Simulation summary

crystal	space group	system	functional	remark	result
Hg3CdSe2Te2	R3m	on the lattice of Hg3ZnSe2Te2	r²SCAN	without LO-TO splitting	highest optical phonon frequency at Γ 178 cm-1
NaAcPH	No. 129	-	SevenNet-0 (machine-learned potential)	-	bulk modulus B 55 GPa
Mn$_{3}$CdN	No. 221	lattice fixed to that of Mn$_{3}$ZnN	MS2	-	mean density of states in a window of roughly ±0.2 eV centred on E$_{F}$ 0.487 states/eV per atom; spin polarisation near the Fermi level -42.16 %; max. atomic spin moment m$_{s}$ 3.218 μB
ordered Ta$_{0.25}$Nb$_{0.75}$B	No. 8	-	WC	-	mean density of states in a window of roughly ±0.4 eV centred on E$_{F}$ 0.243 states/eV per atom
Mn2CdSi	P4/mmm	-	PET-OMat-S (machine-learned potential)	-	formation energy per atom -0.03 eV/atom
RbAlSbH	No. 156	-	GGA-PBEsol	-	cell volume per atom 26.1 Å³/atom
MoPt$_{3}$	No. 139	-	GGA-PBEsol	-	mean density of states in a window of roughly ±0.2 eV centred on E$_{F}$ 0.771 states/eV per atom; Fermi-surface average of v$_{F}$ 4.266 10⁵ m/s; direction-averaged ω$_{p}$ 5.305 eV; ω$_{p}$ (basal plane) 5.846 eV; Drude plasma energy ħω_p along the c axis 4.010 eV; product of resistivity and electron mean free path, averaged over directions 8.803 10⁻¹⁶ Ω m²
B$_{2}$Ga$_{4}$As$_{3}$Sb$_{3}$	No. 156	-	PET-OMat-S+D3(BJ) (machine-learned potential)	-	formation energy per atom 0.22 eV/atom
In3GaTe2SeS	Cm	+4.5% shear strain between [001] and [010]	rVV10	-	strain-induced change in total energy 4.015 meV/atom; σ$_{shear}$ 0.882 GPa
KRb3BeP2	R3m	-	DFT-LDA	-	cell volume per atom 32.2 Å³/atom
Ni4N	Pm-3m	-1.6% biaxial strain in the (001) plane	r²SCAN	without LO-TO splitting	highest optical phonon frequency at Γ 657 cm-1
ZnPb$_{3}$Te$_{4}$	No. 160	-	GGA-PBEsol	without LO-TO splitting	highest optical phonon frequency at Γ 179 cm-1